Computed values

InGaZnO4 quenched into the amorphous state at 270 K ps⁻¹, O atom (bonded to 2 In and 1 Ga; to 2 In, 1 Ga and 1 Zn without the defect; 3.87 Å from the defect) at interstitial H (charge +1; as a hydroxyl; nearest metals Zn at 2.6 Å, In at 2.6 Å, In at 2.7 Å, Zn at 2.9 Å and Ga at 3.2 Å); HSE06 on r2SCAN geometries (remark: such values missed their lab check; a learned potential made the glass; includes a lasting rearrangement of the glass); quadrupole coupling C_Q of ¹⁷O 4.37 MHz
amorphous oxide of Ga and Zn in the atomic ratio 2:1, O atom (bonded to 1 Ga and 3 Zn; 2.68 Å from the defect) at an O vacancy holding two H (charge 0; as two H on metals; the missing O was bonded to 2 Ga and 2 Zn; nearest metals Zn at 1.7 Å, Ga at 2.0 Å, Ga at 2.2 Å, Zn at 2.4 Å and Zn at 3.5 Å); LAK on r2SCAN geometries (remark: such values missed their lab check; a learned potential made the glass); quadrupole coupling C_Q of ¹⁷O 1.69 MHz
amorphous oxide of In and Ga in the atomic ratio 1:5, O atom (bonded to 3 Ga; 3.07 Å from the defect) at interstitial H (charge +1; as a hydroxyl; nearest metals Ga at 2.3 Å, In at 2.4 Å, Ga at 2.5 Å, In at 2.7 Å and Ga at 2.8 Å); r²SCAN (remark: such values missed their lab check; a learned potential made the glass); quadrupole coupling C_Q of ¹⁷O 5.76 MHz; field-gradient asymmetry η 0.80
amorphous In-Ga-Zn oxide (In:Ga:Zn = 1:2:1), O atom (bonded to 2 In and 1 Ga; 3.90 Å from the defect) at an O vacancy with one H 3.9 Å away (charge -1; as H on metal; the missing O was bonded to 2 Ga and 1 Zn; the metals nearest to the vacant site are Ga at 1.3 Å, Ga at 2.1 Å, In at 2.1 Å, Ga at 3.3 Å and Ga at 3.4 Å); r²SCAN (remark: such values missed their lab check; a learned potential made the glass; metals trap two of the electrons, and in HSE06 such forms are almost never as stable as charge +1); quadrupole coupling C_Q of ¹⁷O 5.41 MHz; field-gradient asymmetry η 0.52
In-Ga-Zn oxide (amorphous, 1:4:1 metal atomic ratio), O atom (bonded to 1 In and 2 Ga; 3.30 Å from the defect) at interstitial H (charge -1; as H on metal; nearest metals Zn at 1.7 Å, Zn at 1.7 Å, Ga at 2.6 Å, Ga at 3.1 Å and In at 3.3 Å); LAK on r2SCAN geometries (remark: such values missed their lab check; a learned potential made the glass; usually not the lowest form at this charge); quadrupole coupling C_Q of ¹⁷O 5.52 MHz
amorphous oxide of Ga and Zn in the atomic ratio 5:1, O atom (bonded to 3 Ga and 1 Zn at 1.91 to 2.39 Å), sample 7, generated by quenching, no defect introduced; r²SCAN (remark: such values missed their lab check; a learned potential made the glass); quadrupole coupling C_Q of ¹⁷O 2.83 MHz; field-gradient asymmetry η 0.37
amorphous oxide of In and Zn in the atomic ratio 1:5, O atom (bonded to 4 Zn; 3.19 Å from the defect) at interstitial H (charge -1; as a hydroxyl; nearest metals Zn at 2.4 Å, Zn at 2.4 Å, Zn at 2.6 Å, Zn at 2.8 Å and In at 2.9 Å); r²SCAN (remark: such values missed their lab check; a learned potential made the glass; it may ionize in a larger cell; metals trap two of the electrons, and in HSE06 such forms are almost never as stable as charge +1); quadrupole coupling C_Q of ¹⁷O -1.76 MHz; field-gradient asymmetry η 0.65
In-Ga-Zn oxide (amorphous, 4:1:1 metal atomic ratio), O atom (bonded to 4 In at 2.13 to 2.32 Å), sample 7, generated by quenching, no defect introduced; r²SCAN (remark: such values missed their lab check; a learned potential made the glass); quadrupole coupling C_Q of ¹⁷O 2.28 MHz; field-gradient asymmetry η 0.70
amorphous oxide of In and Ga in the atomic ratio 1:2, O atom (bonded to 2 In and 2 Ga; 3.76 Å from the defect) at interstitial H (charge +1; as a hydroxyl; nearest metals Ga at 2.3 Å, Ga at 2.4 Å, In at 2.8 Å, Ga at 3.0 Å and Ga at 3.0 Å); HSE06 on r2SCAN geometries (remark: such values missed their lab check; a learned potential made the glass); quadrupole coupling C_Q of ¹⁷O 3.29 MHz
non-crystalline Ga2O3, O atom (bonded to 3 Ga; 3.24 Å from the defect) at an O vacancy (charge +2; the missing O was bonded to 3 Ga; nearest metals Ga at 2.4 Å, Ga at 2.7 Å, Ga at 2.8 Å, Ga at 3.0 Å and Ga at 3.0 Å); r²SCAN (remark: such values missed their lab check; a learned potential made the glass); quadrupole coupling C_Q of ¹⁷O 6.63 MHz; field-gradient asymmetry η 0.67
amorphous In2O3, O atom (bonded to 3 In; 3.07 Å from the defect) at an O vacancy with one H 2.6 Å away (charge -1; as H on metal; the missing O was bonded to 4 In; the metals nearest to the vacant site are In at 1.8 Å, In at 2.1 Å, In at 2.3 Å, In at 3.0 Å and In at 3.9 Å); HSE06 on r2SCAN geometries (remark: such values missed their lab check; a learned potential made the glass; it may ionize in a larger cell; metals trap two of the electrons, and in HSE06 such forms are almost never as stable as charge +1); quadrupole coupling C_Q of ¹⁷O 5.45 MHz
amorphous oxide of In and Ga in the atomic ratio 1:1, O atom (bonded to 2 In and 1 Ga; 2.90 Å from the defect) at an O vacancy holding one H (charge +1; as H on metal; the missing O was bonded to 2 In and 2 Ga; nearest metals Ga at 2.1 Å, In at 2.2 Å, Ga at 2.4 Å, In at 2.9 Å and In at 3.4 Å); r²SCAN (remark: such values missed their lab check; a learned potential made the glass; the structure isn't a minimum in HSE06); quadrupole coupling C_Q of ¹⁷O 5.82 MHz; field-gradient asymmetry η 0.40
In-Ga-Zn oxide (amorphous, 3:1:1 metal atomic ratio), O atom (bonded to 3 In and 1 Zn at 2.16 to 2.27 Å), sample 7, generated by quenching, no defect introduced; r²SCAN (remark: such values missed their lab check; a learned potential made the glass); quadrupole coupling C_Q of ¹⁷O 2.15 MHz; field-gradient asymmetry η 0.64
In-Ga-Zn oxide (amorphous, 3:2:1 metal atomic ratio), O atom (bonded to 2 In and 1 Ga; 2.81 Å from the defect) at interstitial H (charge -1; as a hydroxyl; nearest metals Ga at 2.5 Å, In at 2.7 Å, In at 2.9 Å, In at 2.9 Å and In at 3.0 Å); LAK on r2SCAN geometries (remark: such values missed their lab check; a learned potential made the glass; it may ionize in a larger cell; metals trap two of the electrons, and in HSE06 such forms are almost never as stable as charge +1; includes a lasting rearrangement of the glass); quadrupole coupling C_Q of ¹⁷O 5.05 MHz
amorphous In-Ga-Zn oxide (In:Ga:Zn = 1:1:4), O atom (bonded to 1 In, 1 Ga and 1 Zn; 2.60 Å from the defect) at an O vacancy (charge +2; the missing O was bonded to 1 In and 3 Zn; nearest metals Zn at 1.8 Å, Zn at 2.0 Å, Zn at 2.2 Å, In at 2.4 Å and Ga at 3.5 Å); HSE06 on r2SCAN geometries (remark: such values missed their lab check; a learned potential made the glass); quadrupole coupling C_Q of ¹⁷O 5.19 MHz
amorphous oxide of In and Zn in the atomic ratio 1:2, O atom (bonded to 1 In and 3 Zn; 3.53 Å from the defect) (the higher in coupling of 2 such) at an O vacancy holding one H (charge +1; as H on metal; the missing O was bonded to 4 Zn; nearest metals Zn at 1.9 Å, Zn at 1.9 Å, Zn at 2.4 Å, Zn at 3.1 Å and Zn at 3.2 Å); LAK on r2SCAN geometries (remark: such values missed their lab check; a learned potential made the glass); quadrupole coupling C_Q of ¹⁷O 2.72 MHz
amorphous oxide of In and Ga in the atomic ratio 2:1, O atom (bonded to 3 In and 1 Ga; 3.12 Å from the defect) at interstitial H (charge -1; as H on metal; nearest metals In at 1.8 Å, In at 1.9 Å, In at 2.9 Å, In at 3.0 Å and Ga at 3.7 Å); r²SCAN (remark: such values missed their lab check; a learned potential made the glass; usually not the lowest form at this charge); quadrupole coupling C_Q of ¹⁷O -2.70 MHz; field-gradient asymmetry η 0.68
amorphous oxide of Ga and Zn in the atomic ratio 1:5, O atom (bonded to 4 Zn; 3.72 Å from the defect) at an O vacancy holding two H (charge 0; as two H on metals; the missing O was bonded to 4 Zn; nearest metals Zn at 2.0 Å, Zn at 2.1 Å, Zn at 2.4 Å, Zn at 2.8 Å and Zn at 2.9 Å); r²SCAN (remark: such values missed their lab check; a learned potential made the glass; includes a lasting rearrangement of the glass); quadrupole coupling C_Q of ¹⁷O -2.36 MHz; field-gradient asymmetry η 0.16
amorphous oxide of Ga and Zn in the atomic ratio 1:2, O atom (of a hydroxyl; neighbours Ga at 1.92 Å (which has 4 O), Zn at 2.01 Å (4 O), Zn at 2.28 Å (5 O); H at 1.025 Å; 1.02 Å from the defect) at interstitial H (charge +1; as a hydroxyl; nearest metals Ga at 2.2 Å, Ga at 2.4 Å, Zn at 2.5 Å, Zn at 2.7 Å and Zn at 2.9 Å); HSE06 on r2SCAN geometries (remark: such values missed their lab check; a learned potential made the glass); quadrupole coupling C_Q of ¹⁷O 4.58 MHz; field-gradient asymmetry η 0.57
amorphous oxide of Ga and Zn in the atomic ratio 1:1, O atom (bonded to 3 Ga and 1 Zn; 3.37 Å from the defect) at an O vacancy holding one H (charge +1; as H on metal; the missing O was bonded to 2 Ga and 2 Zn; nearest metals Ga at 1.8 Å, Ga at 2.1 Å, Zn at 2.4 Å, Zn at 2.4 Å and Zn at 3.5 Å); HSE06 on r2SCAN geometries (remark: such values missed their lab check; a learned potential made the glass); quadrupole coupling C_Q of ¹⁷O 3.14 MHz
In-Ga-Zn oxide (amorphous, 5:1:3 metal atomic ratio), O atom (bonded to 1 Ga and 2 Zn; 2.64 Å from the defect) at an O vacancy (charge +2; the missing O was bonded to 2 In and 2 Zn; nearest metals In at 2.3 Å, In at 2.5 Å, Zn at 2.5 Å, Zn at 2.7 Å and Zn at 2.8 Å); r²SCAN (remark: such values missed their lab check; a learned potential made the glass; includes a lasting rearrangement of the glass); quadrupole coupling C_Q of ¹⁷O -2.70 MHz; field-gradient asymmetry η 0.78
In-Ga-Zn oxide (amorphous, 3:1:2 metal atomic ratio), O atom (bonded to 1 In, 1 Ga and 1 Zn; to 1 In, 1 Ga and 2 Zn without the defect; 3.16 Å from the defect) at interstitial H (charge -1; as H on metal; nearest metals Ga at 1.7 Å, In at 1.9 Å, In at 2.3 Å, Zn at 3.2 Å and Ga at 3.5 Å); LAK on r2SCAN geometries (remark: such values missed their lab check; a learned potential made the glass; usually not the lowest form at this charge; the sign means little, as η is near 1); quadrupole coupling C_Q of ¹⁷O 4.07 MHz
In-Ga-Zn oxide (amorphous, 5:1:6 metal atomic ratio), O atom (neighbours Zn at 1.87 Å (which has 4 O), In at 2.04 Å (5 O), In at 2.16 Å (6 O); 2.88 Å from the defect) at an O vacancy holding one H (charge -1; as H on metal; the missing O was bonded to 3 In and 1 Ga; nearest metals In at 2.2 Å, In at 2.6 Å, Ga at 2.7 Å, In at 2.8 Å and In at 3.3 Å); r²SCAN (remark: such values missed their lab check; a learned potential made the glass; it may ionize in a larger cell; metals trap two of the electrons, and in HSE06 such forms are almost never as stable as charge +1; the sign means little, as η is near 1); quadrupole coupling C_Q of ¹⁷O 3.37 MHz; field-gradient asymmetry η 0.96
amorphous oxide of In and Zn in the atomic ratio 5:1, O atom (bonded to 2 In and 1 Zn; 1.56 Å from the defect) at interstitial H (charge -1; as a hydroxyl; nearest metals Zn at 2.5 Å, Zn at 2.6 Å, In at 2.7 Å, In at 2.7 Å and In at 2.8 Å); r²SCAN (remark: such values missed their lab check; a learned potential made the glass; it may ionize in a larger cell; metals trap two of the electrons, and in HSE06 such forms are almost never as stable as charge +1); quadrupole coupling C_Q of ¹⁷O 4.25 MHz; field-gradient asymmetry η 0.64
In-Ga-Zn oxide (amorphous, 1:1:2 metal atomic ratio), O atom (of a hydroxyl; neighbours Zn at 1.90 Å (which has 4 O), Zn at 2.06 Å (4 O), In at 2.32 Å (6 O); H at 1.008 Å; 1.01 Å from the defect) at interstitial H (charge +1; as a hydroxyl; nearest metals Zn at 2.4 Å, Zn at 2.6 Å, Zn at 2.8 Å, Ga at 2.9 Å and In at 3.0 Å); LAK on r2SCAN geometries (remark: such values missed their lab check; a learned potential made the glass; includes a lasting rearrangement of the glass); quadrupole coupling C_Q of ¹⁷O -3.99 MHz; field-gradient asymmetry η 0.13
In-Ga-Zn oxide (amorphous, 2:1:2 metal atomic ratio), O atom (bonded to 1 Ga and 3 Zn; 2.92 Å from the defect) at an O vacancy (charge +2; the missing O was bonded to 3 In and 1 Zn; nearest metals Zn at 2.0 Å, In at 2.2 Å, In at 2.6 Å, Zn at 2.8 Å and In at 3.2 Å); r²SCAN (remark: such values missed their lab check; a learned potential made the glass); quadrupole coupling C_Q of ¹⁷O 2.20 MHz; field-gradient asymmetry η 0.52
In-Ga-Zn oxide (amorphous, 2:1:1 metal atomic ratio), O atom (neighbours Zn at 1.96 Å (which has 4 O), In at 2.09 Å (5 O), In at 2.11 Å (7 O); 2.72 Å from the defect) at interstitial H (charge -1; as H on metal; nearest metals In at 1.8 Å, In at 1.9 Å, Zn at 2.7 Å, Zn at 3.0 Å and In at 3.2 Å); HSE06 on r2SCAN geometries (remark: such values missed their lab check; a learned potential made the glass; usually not the lowest form at this charge); quadrupole coupling C_Q of ¹⁷O 3.10 MHz; field-gradient asymmetry η 0.43
In-Ga-Zn oxide (amorphous, 2:1:3 metal atomic ratio), O atom (bonded to 4 In; to 3 In without the defect; 3.20 Å from the defect) at an O vacancy (charge 0; the missing O was bonded to 3 In and 1 Zn; nearest metals In at 1.7 Å, Zn at 1.9 Å, In at 2.5 Å, In at 2.6 Å and In at 3.2 Å); LAK on r2SCAN geometries (remark: such values missed their lab check; a learned potential made the glass; includes a lasting rearrangement of the glass); quadrupole coupling C_Q of ¹⁷O -2.22 MHz
amorphous oxide of In and Ga in the atomic ratio 3:1, O atom (bonded to 4 In; 3.34 Å from the defect) at an O vacancy (charge 0; the missing O was bonded to 4 In; nearest metals In at 1.5 Å, In at 2.2 Å, In at 2.2 Å, In at 2.5 Å and In at 3.7 Å); LAK on r2SCAN geometries (remark: such values missed their lab check; a learned potential made the glass); quadrupole coupling C_Q of ¹⁷O -2.46 MHz
In-Ga-Zn oxide (amorphous, 1:3:2 metal atomic ratio), O atom (bonded to 1 Ga and 2 Zn; 3.39 Å from the defect) at an O vacancy (charge 0; the missing O was bonded to 3 Ga; nearest metals Ga at 1.6 Å, Ga at 2.5 Å, Zn at 2.6 Å, Ga at 2.6 Å and Ga at 3.3 Å); LAK on r2SCAN geometries (remark: such values missed their lab check; a learned potential made the glass); quadrupole coupling C_Q of ¹⁷O 5.06 MHz
amorphous In-Ga-Zn oxide (In:Ga:Zn = 10:1:1), O atom (bonded to 4 In; 3.44 Å from the defect) at an O vacancy holding two H (charge +2; as one H on metal and a hydroxyl; the missing O was bonded to 3 In and 1 Ga; nearest metals Ga at 1.8 Å, In at 2.2 Å, In at 2.5 Å, In at 2.8 Å and In at 3.6 Å); LAK on r2SCAN geometries (remark: such values missed their lab check; a learned potential made the glass; includes a lasting rearrangement of the glass); quadrupole coupling C_Q of ¹⁷O -3.04 MHz
In-Ga-Zn oxide (amorphous, 2:3:1 metal atomic ratio), O atom (bonded to 2 Ga and 1 Zn at 1.84 to 1.94 Å), sample 3, generated by quenching, no defect introduced; r²SCAN (remark: such values missed their lab check; a learned potential made the glass); quadrupole coupling C_Q of ¹⁷O 4.40 MHz; field-gradient asymmetry η 0.84